Zr2N2Se [P63/mmc], +0.5% equibiaxial strain in (0001); r²SCAN (remark: without LO-TO splitting); highest optical phonon frequency at Γ 651 1/cm
Ta4Zr2C3 [P3m1]; PET-OMAD-S (machine-learned potential) (remark: without LO-TO splitting); highest optical phonon frequency at Γ 646 1/cm